Simulation summary

With DFT-r2SCAN, we obtain for MnPtCuZn (F-43m, cubic) an interband ε2 (0.5 eV) of 72, an interband ε2 (0.75 eV) of 63, an interband ε2 (1 eV) of 44, an interband ε2 (1.25 eV) of 28, an interband ε2 (1.5 eV) of 18 and an interband ε2 (2 eV) of 17.
With DFT-r2SCAN, we obtain for MgCuAu4 (C2/m, monoclinic) an interband ε2 (3 eV) of 6.9 and an interband ε2 (5 eV) of 4.9.
Calculations on Au2Al (Pnma, orthorhombic) with DFT-r2SCAN yield an interband ε2 (3 eV) of 8.4 and an interband ε2 (5 eV) of 3.9.
Calculations on Au4Ge2Bi3 (P-1, triclinic) with DFT-r2SCAN yield an interband ε2 (3 eV) of 13 and an interband ε2 (5 eV) of 5.2.
With DFT-r2SCAN, we obtain for NbPd15Zn4 (P4/mmm, tetragonal) an interband ε2 (3 eV) of 15 and an interband ε2 (5 eV) of 5.6.
With DFT-r2SCAN, we obtain for SrZn2 (P6_3/mmc, hexagonal) an interband ε2 (0.5 eV) of 64, an interband ε2 (0.75 eV) of 48, an interband ε2 (1 eV) of 37, an interband ε2 (1.25 eV) of 35, an interband ε2 (1.5 eV) of 22 and an interband ε2 (2 eV) of 22.
Calculations on VCuZn (I4mm, tetragonal) with DFT-r2SCAN yield an interband ε2 (0.5 eV) of 44, an interband ε2 (0.75 eV) of 28, an interband ε2 (1 eV) of 27, an interband ε2 (1.25 eV) of 23, an interband ε2 (1.5 eV) of 23 and an interband ε2 (2 eV) of 22.
With DFT-r2SCAN, we obtain for La3RhIr2Sn3 (P-62m, hexagonal) an interband ε2 (0.5 eV) of 44, an interband ε2 (0.75 eV) of 22, an interband ε2 (1 eV) of 20, an interband ε2 (1.25 eV) of 20, an interband ε2 (1.5 eV) of 22 and an interband ε2 (2 eV) of 19.
Calculations on LaAu4Zn2Al (R-3m, rhombohedral) with DFT-r2SCAN yield an interband ε2 (0.5 eV) of 74, an interband ε2 (0.75 eV) of 61, an interband ε2 (1 eV) of 40, an interband ε2 (1.25 eV) of 32, an interband ε2 (1.5 eV) of 26 and an interband ε2 (2 eV) of 21.
Calculations on LaRhPtSn2 (P4/nmm, tetragonal) with DFT-r2SCAN yield an interband ε2 (3 eV) of 10 and an interband ε2 (5 eV) of 7.1.
With DFT-r2SCAN, we obtain for Cu3MnS4 (I-42m, tetragonal) an interband ε2 (3 eV) of 8.0 and an interband ε2 (5 eV) of 1.7.
With DFT-r2SCAN, we obtain for BaLa3 (P4/mmm, tetragonal) an interband ε2 (0.5 eV) of 65, an interband ε2 (0.75 eV) of 51, an interband ε2 (1 eV) of 42, an interband ε2 (1.25 eV) of 42, an interband ε2 (1.5 eV) of 30 and an interband ε2 (2 eV) of 17.
With DFT-r2SCAN, we obtain for Sr2Zn4Ge3Bi (P-4m2, tetragonal) an interband ε2 (3 eV) of 20 and an interband ε2 (5 eV) of 6.2.
With DFT-r2SCAN, we obtain for Hf3Pd2Si3 (Cmcm, orthorhombic) an interband ε2 (0.5 eV) of 22, an interband ε2 (0.75 eV) of 26, an interband ε2 (1 eV) of 26, an interband ε2 (1.25 eV) of 26, an interband ε2 (1.5 eV) of 23 and an interband ε2 (2 eV) of 21.
Calculations on Mg4Ir (I4/m, tetragonal) with DFT-r2SCAN yield an interband ε2 (0.5 eV) of 26, an interband ε2 (0.75 eV) of 32, an interband ε2 (1 eV) of 35, an interband ε2 (1.25 eV) of 32, an interband ε2 (1.5 eV) of 20 and an interband ε2 (2 eV) of 21.
Calculations on Mg5In2Si2 (Cmce, orthorhombic) with DFT-r2SCAN yield an interband ε2 (0.5 eV) of 58, an interband ε2 (0.75 eV) of 51, an interband ε2 (1 eV) of 42, an interband ε2 (1.25 eV) of 49, an interband ε2 (1.5 eV) of 45 and an interband ε2 (2 eV) of 25.